SnHfSr2O6 (100) surface (space group I4/m), t_film = 8.7 Å by PBE → valence band maximum below the vacuum level 5.93 eV
Bi4S3Te3 (space group Cm), sheet, 2 layers thick by optB86b-vdW (remark: doubtful) → valence band maximum below the vacuum level 4.84 eV
LiInSe2 (space group Pna21), (010) surface, 12.8 Å film by PBE+D3 → valence band maximum below the vacuum level 6.03 eV
cubic silver oxide (111) surface (space group Pn-3m), t_film = 5.4 Å by WC → valence band maximum below the vacuum level 5.38 eV
CdPb2S2Se (10-10) surface (space group P-3m1), t_film = 10.7 Å by LDA → valence band maximum below the vacuum level 5.17 eV
alpha-LiAlO2 (space group R-3m), (11-20) surface, 5.7 Å film by revPBE → valence band maximum below the vacuum level 5.86 eV
Sb2Se2Te (space group R-3m), sheet, 3 layers thick by revPBE+D3(BJ) → valence band maximum below the vacuum level 4.80 eV
indium antimonide (110) surface, t_film = 11.5 Å by PBEsol → valence band maximum below the vacuum level 4.54 eV [experimental value: ionisation energy 4.77 eV (single crystal, (110) face, photoelectric threshold)]
B4N3P (space group R-3m), sheet, 1L nanosheet by r2SCAN+D3(BJ) (remark: doubtful) → valence band maximum below the vacuum level 6.03 eV
GaInS2 (space group R3m), sheet, 3 layers thick by vdW-DF (remark: doubtful) → valence band maximum below the vacuum level 5.84 eV
GST124, neutral Te vacancy (V_Te) (next to 3 Ge and 3 Sb) in a sheet, supercell of 28 atoms by PBE (remark: doubtful) → valence band maximum below the vacuum level 5.19 eV
alpha-quartz silica (0001) surface, t_film = 7.4 Å by optB88-vdW → valence band maximum below the vacuum level 8.68 eV [experimental value: SiO2 (amorphous): ionisation energy 9.4 eV]